First-principles data

diamond cubic Si (Fd-3m), Se on Si's site next to Se on Si's site, charge +1, spin 1/2, about D3d symmetry, nucleus: Si with 4 Si at 2.35 to 2.36 Å, 3.86 Å from the atom with the most spin, mean of 6 alike | PBEsol on HSE06 geometries (remark: probably depends on the cell's size; sensitive to the k-mesh) | net spin on the atom (in its Voronoi cell) 0.006 electrons
SiCH3(ads) → CH3(ads) + Si(ads) on Al/Cu-terminated η2-CuAl(001) in the b < c < a axis setting | optB88-vdW//rev-vdW-DF2 (remark: not checked against measurements) | reaction energy (each species adsorbed separately) -0.23 eV
SiO2(101) (α-cristobalite, single SiOH: 4.9 nm⁻²), intact adsorbed SiMe3(NH2), coverage 0.61 per nm² | r2SCAN on r2SCAN+rVV10 geometries | shift of the vacuum level by the adsorbate (relative to the adsorbate-free surface) -0.40 eV
α-Ga2O3:F (R-3c) with 1.04% of O replaced by F (6.5 × 10^20 cm^-3), periodic array of neutral dopants, at the undoped r2SCAN lattice, no spin-orbit coupling | LAK on r2SCAN geometries (remark: not checked against measurements) | band velocity relative to the undoped band's (corrected for the array's band folding, at the Fermi surface) 1 | spectral weight kept by the unfolded band (at the Fermi surface) 99 % | share of the band on F (at the Fermi surface) 0.4 % | share of the band on the replaced atom before doping (at the Fermi surface) 0.5 %
the reaction Si2H6* + Cl* → SiH3SiH2* + HCl* on Mo(321) precovered with 7.2 Cl per nm², 1.11 nm² cell | rev-vdW-DF2 (remark: not checked against measurements; the layer rearranges into a higher form than its reference, and a lower one may exist; an adsorbed state may be short-lived; it may split as it lands; an adsorbate has partly split) | reaction energy (each species adsorbed separately) 0.60 eV
amorphous In-Zn-O with In:Zn = 1:2, Zn atom (bonded to 4 O; 2.53 Å from the defect) at an O vacancy (charge +2; the missing O was bonded to 2 In and 2 Zn; nearest metals In at 2.4 Å, In at 2.4 Å, Zn at 2.5 Å, Zn at 2.5 Å and Zn at 2.8 Å) | LAK on r2SCAN geometries (remark: such values missed their lab check; a learned potential made the glass; includes a lasting rearrangement of the glass) | quadrupole coupling C_Q of ⁶⁷Zn -13.8 MHz
splitting of the Ge-Ge bond by aqueous F⁻ in the Ge(GeH3)(OH)2-GeH3 cluster representing germanium, no further explicit waters, etchant at 1 mol/L, associative path | r2SCAN-D4/SMD//B3LYP-D4 (remark: this method missed its lab check; the change with temperature is unreliable; with so few waters the barrier may be far off; ωB97M-V's barriers for Ge and SiGe are far above those from measured etch rates) | log10 of the Eyring rate per bond in s⁻¹ (80 °C, 1 mol/L of etchant) 4.4
OH⁻-induced Si-H bond rupture in the Si(CH3)3-H cluster of hydrogen-rich SiC or SiCO in water, 3 further explicit waters, etchant at 1 mol/L, associative path | LC-ωPBE-D3(BJ)/SMD//B3LYP-D4 (remark: this method missed its lab check; in ωB97M-V/SMD it lies below a neighboring minimum, so is no barrier from that side) | Gibbs energy of the third transition state relative to the separated reactants (H transfer, 25 °C) 37.6 kJ/mol
β-silicon nitride (P6_3/m), (Si(N) + Mg(Si)) complex, on the N site with 3 Si neighbours at a mean 1.73 Å, net spin 1 μB at charge 0 and 0 μB at charge -1, in a metastable form at charge 0 | DD-r2SCAN (remark: it has rearranged away from the named sites) | transition level above valence band (0/-1) 4.10 eV | transition level below conduction band (0/-1) 2.85 eV
excess Ru atom in non-crystalline Ge2As3Se5, charge +4, mean over cells' lowest sites | r2SCAN (remark: a learned potential made the glass; charge or spin leaves the guest in some cells; the guest binds to a flaw of the glass in some cells) | Bader charge of Ru 0.23 e | net spin moment 0.0 μB
SiFI3(ads) → SiI3(ads) + F(ads) on tetragonal MoSi2(110) (Mo/Si termination) | rev-vdW-DF2 (remark: not checked against measurements) | reaction energy (each species adsorbed separately) 0.28 eV
cobalt (P6_3/mmc), (0001) cleavage through a layer of substitutional Ta on Co sites, 4.78 Ta per nm² or 1 per 4 primitive cells of the plane, neutral cell, cut between atomic planes 1.98 Å apart | RPBE on rescaled PBEsol geometries (remark: not checked against measurements) | relaxed work of separation (both faces together) 3.86 J/m²
CH4 on m-ZrO2(-111) bearing 2.3 singly coordinated OH, 2.3 bridging OH and 2.3 molecular H2O per nm², coverage 0.75 per nm², intact | r2SCAN+rVV10 | shortest nonbonded distance from adsorbate H to surface Zr 2.76 Å | largest change in C-H bond length on adsorption 0.006 Å
non-crystalline In–Ga–Zn oxide with [In]:[Ga]:[Zn] = 1:2:1, H atom (neighbours Zn at 1.64 Å (which has 3 O), Ga at 1.86 Å (4 O); nearest O at 2.41 and 2.54 Å) at interstitial H (charge -1; as H on metal; nearest metals Zn at 1.6 Å, Ga at 1.9 Å, Ga at 3.0 Å, Ga at 3.1 Å and Ga at 3.2 Å) | LAK on r2SCAN geometries (remark: such values missed their lab check, which had only other elements; a learned potential made the glass; usually not the lowest form at this charge) | quadrupole coupling C_Q of ²H 0.063 MHz | field-gradient asymmetry η 0.32
SiI2* on Mo3Si(110) (Si-terminated) with 4.4 Cl per nm² pre-adsorbed, 1.35 nm² cell | rev-vdW-DF2 | net Bader charge on the adsorbate -0.16 e | work function change on adsorption -0.13 eV | highest harmonic wavenumber of the adsorbate 404 cm-1
bare TiN(100), N atom (in C2H6N; bonded to 2 C, and to Ti of the surface) of the adsorbed product of the step Hf(NMe2)3* → Hf(NMe2)2* + NMe2* (earlier: Hf(NMe2)4 dissociates at its bond to NMe2), coverage 0.86 per nm² | RPBE ΔSCF on r2SCAN+rVV10 geometries (remark: not checked against measurements; the program warned about the relaxation's electronic state; the product may have lower forms) | core-level N 1s binding-energy shift (relative to N bonded to 2 C and Hf in gaseous Hf(NMe2)4, after adding the adsorbate-free surface's work function) -2.49 eV
non-crystalline In–Ga–Zn oxide with [In]:[Ga]:[Zn] = 2:1:3, Zn atom (bonded to 4 O; 3.03 Å from the defect) at interstitial H (charge +1; as a hydroxyl; nearest metals In at 2.5 Å, In at 2.6 Å, Ga at 2.6 Å, Zn at 2.7 Å and In at 2.7 Å) | r2SCAN (remark: such values missed their lab check; a learned potential made the glass) | quadrupole coupling C_Q of ⁶⁷Zn 19.9 MHz | field-gradient asymmetry η 0.52
scandium trialuminide (Pm-3m), L12 structure, under a constant hydrostatic pressure of 4 GPa, in tension along [100], other stresses relaxed, stress and strain counted from the hydrostatic state | r2SCAN (remark: past the first instability in r2SCAN) | true tensile stress (at 30% tensile strain) 23.3 GPa | true tensile stress (at 32.5% tensile strain) 23.1 GPa | true tensile stress (at 35% tensile strain) 22.7 GPa
cubic scandium oxide (Ia-3), (N(O) + N(O)) complex, charge +1, C2 symmetry, atom: one of the defect's two N, with 1 N and 3 Sc as neighbours | r2SCAN | on-site force constant (stiffest axis, with all other atoms held) 34.4 eV/Å² | on-site force constant (middle axis, with all other atoms held) 12.2 eV/Å² | on-site force constant (softest axis, with all other atoms held) 4.38 eV/Å²
zinc-blende SiC (3C, F-43m) containing 7.6×10²⁰ Pb atoms/cm³ in place of 1.56% of the C atoms, periodic array of neutral dopants, at the undoped r2SCAN lattice, no spin-orbit coupling | TASK on r2SCAN geometries (remark: not checked against measurements) | number of free carriers per dopant in the host's bands 0.00
low-density amorphous InGaZnO4 (mass density 4.75 g/cm³) containing an Cl_i defect, at a site where it rests at charge -1 as a chloride ion, with Cl bonded to Zn at 2.42 Å, In at 2.66 Å, Fermi level at the conduction band minimum, against ½Cl2 | r2SCAN (remark: a learned potential made the glass; not checked against measurements; one site in one model; includes a lasting rearrangement of the glass) | formation energy (charge -1) -1.61 eV
amorphous In-Zn oxide (In:Zn = 5:1), O atom (of a hydroxyl; neighbours In at 2.11 Å (which has 6 O), In at 2.25 Å (5 O), In at 2.26 Å (6 O); H at 0.982 Å; 0.98 Å from the defect) at interstitial H (charge -1; as a hydroxyl; nearest metals Zn at 2.2 Å, In at 2.3 Å, In at 2.6 Å, In at 2.8 Å and In at 3.4 Å) | HSE06 on r2SCAN geometries (remark: such values missed their lab check; a learned potential made the glass; it may ionize in a larger cell; metals trap two of the electrons, and in HSE06 such forms are almost never as stable as charge +1) | quadrupole coupling C_Q of ¹⁷O -5.04 MHz | field-gradient asymmetry η 0.58
Rh(100) with adsorbed CCHCCCHCHCC | rev-vdW-DF2 | shortest bond from adsorbate C to surface Rh 1.98 Å | longest C-C bond length within the adsorbate 1.45 Å
amorphous Ga-Zn-O with Ga:Zn = 1:2, O atom (neighbours Ga at 1.89 Å (which has 4 O), Ga at 1.92 Å (4 O), Zn at 2.07 Å (4 O), Zn at 2.25 Å (4 O)), defect-free, quenched sample 2, 1 eV broadening, energy scale calibrated to ZnO's measured peak | LAK with a full core hole on r2SCAN geometries (remark: such values missed their lab check; a learned potential made the glass) | onset of the O K-edge absorption (where the cross-section reaches 0.25 Mb) 532.78 eV | centroid of the O K-edge absorption (over 528 to 548 eV) 538.55 eV | peak energy of the O K-edge absorption (1st of 3 peaks) 534.7 eV | peak energy of the O K-edge absorption (2nd of 3 peaks) 538.0 eV | peak energy of the O K-edge absorption (3rd of 3 peaks) 545.7 eV
alpha-gallium nitride, (Li(Ga) + Al(Ga)) complex, charge 0, spin 1, about C1 symmetry, nucleus: Ga with 4 N at 1.92 to 1.96 Å, 1.96 Å from the atom with the most spin | PBEsol on HSE06 geometries | quadrupole coupling eQVzz/h of ⁶⁹Ga 9.58 MHz | net spin on the atom (in its Voronoi cell) 0.001 electrons
bare Al(111) substrate, ordered monolayer of the alcohol C8H18O (R-OH → RO* + ½ H2, R = octyl), 3.63 molecules per nm², 1 per cell | rev-vdW-DF2 | number of gauche bonds in the tails 0 per cell | mean number of bonds to the surface 2 per molecule | mean bond length from the molecule's O to the surface's Al 1.94 Å
monoclinic hafnium oxide, (In(Hf) + C(O)) complex, in its lowest form at each charge | DD-r2SCAN (remark: the supercell may bias an open shell's anisotropy; not checked against measurements) | lowest principal value of the elastic dipole (positive if it expands the crystal) (charge 0) 3.3 eV | middle principal value of the elastic dipole (positive if it expands the crystal) (charge 0) 8.1 eV | highest principal value of the elastic dipole (positive if it expands the crystal) (charge 0) 19.1 eV
amorphous Ga-Zn-O with Ga:Zn = 1:5, Zn atom (bonded to 4 O; 3.33 Å from the defect) at an O vacancy (charge +2; the missing O was bonded to 2 Ga and 1 Zn; nearest metals Ga at 1.9 Å, Zn at 2.2 Å, Zn at 3.3 Å, Zn at 3.5 Å and Zn at 3.5 Å) | LAK on r2SCAN geometries (remark: such values missed their lab check; a learned potential made the glass; includes a lasting rearrangement of the glass) | quadrupole coupling C_Q of ⁶⁷Zn 11.3 MHz
H-covered AlN(000-1), neutral B atom on Al's site, H on three top atoms in four, 1.00 nm² cell | r2SCAN+rVV10 (remark: this method missed its lab check) | segregation energy from the sixth atomic layer to the second atomic layer (negative if favourable) -0.90 eV | segregation energy from the sixth atomic layer to the fourth atomic layer (negative if favourable) -0.07 eV
bare Si0.5Ge0.5(100), with buckled dimers (p(2×2)), etch step ClF3(g) → ClF (near the surface, with no covalent bond to it) + F (on 1 Ge) + F (on 1 Si) (ClF3 breaking its Cl-F bond), 1.22 nm² cell | RPBE//r2SCAN+rVV10 (remark: not checked against measurements; a lower product lies off this path; one random arrangement of the alloy) | reaction energy (from the separated reactants to the product) -5.73 eV
amorphous In-Ga oxide (In:Ga = 2:1), O atom (neighbours In at 2.05 Å (which has 5 O), In at 2.09 Å (5 O), In at 2.19 Å (6 O); 2.8 Å from the defect) at interstitial H (charge -1; as H on metal; nearest metals Ga at 1.6 Å, In at 2.3 Å, In at 2.9 Å, In at 3.5 Å and In at 3.6 Å) | LAK on r2SCAN geometries (remark: such values missed their lab check; a learned potential made the glass; usually not the lowest form at this charge; includes a lasting rearrangement of the glass; the sign means little, as η is near 1) | quadrupole coupling C_Q of ¹⁷O -4.81 MHz | field-gradient asymmetry η 0.90
bare Ru(0001), intact adsorbed Ta(NtBu)(NEt2)3, coverage 0.63 per nm² | r2SCAN on r2SCAN+rVV10 geometries | work function with the adsorbate 3.32 eV